DFT-HSE06 predicts that the Nb_Zr–Y_Zr center in baddeleyite (zirconia) (charge -1, spin 1/2, about C1 symmetry, nucleus: Nb with 7 O at 2.01 to 2.28 Å, part of the defect and with the most spin) (remark: transition-metal guests' couplings missed their lab check; much of the isotropic part may be the PAW potential's error; the PAW potential put a test molecule's isotropic part far off; the orbital term is left out, and may be large) has a principal ⁹³Nb hyperfine value (smallest in size) of -63.0 MHz, a principal ⁹³Nb hyperfine value (middle in size) of -252 MHz, a principal ⁹³Nb hyperfine value (largest in size) of -434 MHz and a core-polarization part of the isotropic ⁹³Nb hyperfine coupling of -48.5 MHz.